Calculated properties

formula	case	method	remark	result
amorphous Nb2O5 network	one Kr atom	transition-state theory on r²SCAN+rVV10	not checked against measurements; a learned potential made the glass; uncertain by an order of magnitude or more; a real film may be far more permeable; in some cells one of the path's saddles is unconfirmed, so the barrier may be too low, or the gas only turns or shifts at the saddle	log₁₀[P/(mol m⁻¹ s⁻¹ Pa⁻¹)] for the dilute gas at 25 °C, 5-cell median -61.3; log₁₀[P/(mol m⁻¹ s⁻¹ Pa⁻¹)] for the dilute gas at 200 °C, 5-cell median -44.0; log₁₀[P/(mol m⁻¹ s⁻¹ Pa⁻¹)] for the dilute gas at 400 °C, 5-cell median -35.2
amorphous La2Si2O7	one Kr atom, at one cell's bottleneck, in a ring of 5 La, 1 Si and 6 O atoms, centred 1.79 Å from the nearest atom of the undisturbed glass, closest contact Kr to O 2.61 Å	transition-state theory on r²SCAN+rVV10	not checked against measurements; a learned potential made the glass; bonds of the glass change; the energy may include a settling of the glass; a lower path may be missing; uncertain by an order of magnitude or more; a real film may be far more permeable	base-10 logarithm of the gas permeability of that cell in mol/(m·s·Pa) at 25 °C in the dilute limit -77.7; base-10 logarithm of the gas permeability of that cell in mol/(m·s·Pa) at 200 °C in the dilute limit -54.4; base-10 logarithm of the gas permeability of that cell in mol/(m·s·Pa) at 400 °C in the dilute limit -42.5; base-10 logarithm of the gas permeability of that cell in mol/(m·s·Pa) at 900 °C in the dilute limit -30.5
Si30C10O55H30 supercell representing OSG (SiCOH) with 1 terminal methyl per 3 Si	one HCl molecule, at one cell's bottleneck, centred 1.07 Å from the nearest atom of the undisturbed glass, closest contact H to O 1.76 Å	transition-state theory on r²SCAN+rVV10	not checked against measurements; the glass is a bond-switching model; may hold only below about 10^5 Pa; one of the path's saddles is unconfirmed, so the barrier may be too low; the top is approximate, as no saddle converged; uncertain by an order of magnitude or more; a real film may be far more permeable	base-10 logarithm of the gas permeability of that cell in mol/(m·s·Pa) at 25 °C in the dilute limit -20.1
H12Si108 model of a-Si:H with 10% H	one Kr atom, at one cell's bottleneck, in a ring of 11 Si atoms, centred 1.74 Å from the nearest atom of the undisturbed glass, closest contact Kr to H 2.46 Å	transition-state theory on r²SCAN+rVV10	not checked against measurements; a learned potential made the glass; bonds of the glass change; uncertain by an order of magnitude or more; a real film may be far more permeable	base-10 logarithm of the gas permeability of that cell in mol/(m·s·Pa) at 25 °C in the dilute limit -97.8; base-10 logarithm of the gas permeability of that cell in mol/(m·s·Pa) at 200 °C in the dilute limit -67.0; base-10 logarithm of the gas permeability of that cell in mol/(m·s·Pa) at 400 °C in the dilute limit -51.4
amorphous GeSe2 network	one CO molecule	transition-state theory on r²SCAN on r²SCAN+rVV10 geometries	not checked against measurements; a learned potential made the glass; uncertain by an order of magnitude or more; a real film may be far more permeable; in some cells a lower path may be missing, or one of the path's saddles is unconfirmed, so the barrier may be too low, or what the saddle joins is unconfirmed, or the top is approximate, as no saddle converged	log₁₀[P/(mol m⁻¹ s⁻¹ Pa⁻¹)] for the dilute gas at 25 °C, 5-cell median -28.1; log₁₀[P/(mol m⁻¹ s⁻¹ Pa⁻¹)] for the dilute gas at 200 °C, 5-cell median -23.2; log₁₀[P/(mol m⁻¹ s⁻¹ Pa⁻¹)] for the dilute gas at 400 °C, 5-cell median -20.7
amorphous SiO2 of ordinary density, built by bond switching	one HF molecule, at one cell's bottleneck, in a ring of 7 Si and 7 O atoms, centred 2.45 Å from the nearest atom of the undisturbed glass, closest contact H to O 1.62 Å	transition-state theory on r²SCAN+rVV10	not checked against measurements; the glass is a bond-switching model; may hold only below about 10^3 Pa; uncertain by an order of magnitude or more; a real film may be far more permeable	base-10 logarithm of the gas permeability of that cell in mol/(m·s·Pa) at 25 °C in the dilute limit -14.4
amorphous LaAlO3	one N2 molecule	transition-state theory on rev-vdW-DF2 on r²SCAN+rVV10 geometries	not checked against measurements; a learned potential made the glass; uncertain by an order of magnitude or more; a real film may be far more permeable; in some cells a lower path may be missing, or the gas only turns or shifts at the saddle, or one of the path's saddles is unconfirmed, so the barrier may be too low, or what the saddle joins is unconfirmed, or the barrier is only a lower bound for its path, or the top is approximate, as no saddle converged	log₁₀[P/(mol m⁻¹ s⁻¹ Pa⁻¹)] for the dilute gas at 25 °C, 5-cell median -63.5; log₁₀[P/(mol m⁻¹ s⁻¹ Pa⁻¹)] for the dilute gas at 200 °C, 5-cell median -45.6; log₁₀[P/(mol m⁻¹ s⁻¹ Pa⁻¹)] for the dilute gas at 400 °C, 5-cell median -36.5
amorphous GeS2 network	one HF molecule, at one cell's bottleneck, in a ring of 8 Ge and 8 S atoms, centred 2.41 Å from the nearest atom of the undisturbed glass, closest contact H to S 1.97 Å	transition-state theory on r²SCAN+rVV10	not checked against measurements; a learned potential made the glass; uncertain by an order of magnitude or more; a real film may be far more permeable	base-10 logarithm of the gas permeability of that cell in mol/(m·s·Pa) at 200 °C in the dilute limit -14.9; base-10 logarithm of the gas permeability of that cell in mol/(m·s·Pa) at 400 °C in the dilute limit -14.9
amorphous HfAl2O5 network	one N2 molecule	transition-state theory on r²SCAN+rVV10	not checked against measurements; a learned potential made the glass; for the intact gas, which may also react with the glass; uncertain by an order of magnitude or more; a real film may be far more permeable; in some cells the gas is partly an ion, which semilocal DFT favours, or one of the path's saddles is unconfirmed, so the barrier may be too low, or a lower path may be missing, or the gas reacts beyond the saddle	log₁₀[P/(mol m⁻¹ s⁻¹ Pa⁻¹)] for the dilute gas at 25 °C, 5-cell median -95.4; log₁₀[P/(mol m⁻¹ s⁻¹ Pa⁻¹)] for the dilute gas at 200 °C, 5-cell median -66.1; log₁₀[P/(mol m⁻¹ s⁻¹ Pa⁻¹)] for the dilute gas at 400 °C, 5-cell median -51.2
amorphous MgSiO3 network	one H2O molecule	transition-state theory on PBE0-D3(BJ) on r²SCAN+rVV10 geometries	not checked against measurements; a learned potential made the glass; for the intact gas, which may also react with the glass; uncertain by an order of magnitude or more; a real film may be far more permeable; in some cells a lower path may be missing, or one of the path's saddles is unconfirmed, so the barrier may be too low, or the gas reacts beyond the saddle, or the top is approximate, as no saddle converged	log₁₀[P/(mol m⁻¹ s⁻¹ Pa⁻¹)] for the dilute gas at 200 °C, 5-cell median -30.4; log₁₀[P/(mol m⁻¹ s⁻¹ Pa⁻¹)] for the dilute gas at 400 °C, 5-cell median -26.0; log₁₀[P/(mol m⁻¹ s⁻¹ Pa⁻¹)] for the dilute gas at 900 °C, 5-cell median -21.5
amorphous GeO2 network	one He atom, at one cell's bottleneck, in a ring of 8 Ge and 8 O atoms, centred 1.98 Å from the nearest atom of the undisturbed glass, closest contact He to O 2.28 Å	transition-state theory on r²SCAN+rVV10	not checked against measurements; a learned potential made the glass; uncertain by an order of magnitude or more; a real film may be far more permeable	base-10 logarithm of the gas permeability of that cell in mol/(m·s·Pa) at 25 °C in the dilute limit -20.5; base-10 logarithm of the gas permeability of that cell in mol/(m·s·Pa) at 200 °C in the dilute limit -17.6; base-10 logarithm of the gas permeability of that cell in mol/(m·s·Pa) at 400 °C in the dilute limit -16.2
amorphous ZrSiO4 network	one H2O molecule	transition-state theory on r²SCAN on r²SCAN+rVV10 geometries	not checked against measurements; a learned potential made the glass; for the intact gas, which may also react with the glass; uncertain by an order of magnitude or more; a real film may be far more permeable; in some cells one of the path's saddles is unconfirmed, so the barrier may be too low, or a lower path may be missing	log₁₀[P/(mol m⁻¹ s⁻¹ Pa⁻¹)] for the dilute gas at 200 °C, 5-cell median -24.7; log₁₀[P/(mol m⁻¹ s⁻¹ Pa⁻¹)] for the dilute gas at 400 °C, 5-cell median -22.1; log₁₀[P/(mol m⁻¹ s⁻¹ Pa⁻¹)] for the dilute gas at 900 °C, 5-cell median -19.3
amorphous Na2Si2O5 network	one Ar atom, at one cell's bottleneck, in a ring of 2 Na, 5 Si and 7 O atoms, centred 1.3 Å from the nearest atom of the undisturbed glass, closest contact Ar to O 2.60 Å	transition-state theory on r²SCAN+rVV10	not checked against measurements; a learned potential made the glass; bonds of the glass change; uncertain by an order of magnitude or more; a real film may be far more permeable	base-10 logarithm of the gas permeability of that cell in mol/(m·s·Pa) at 25 °C in the dilute limit -39.0; base-10 logarithm of the gas permeability of that cell in mol/(m·s·Pa) at 200 °C in the dilute limit -29.9; base-10 logarithm of the gas permeability of that cell in mol/(m·s·Pa) at 400 °C in the dilute limit -25.2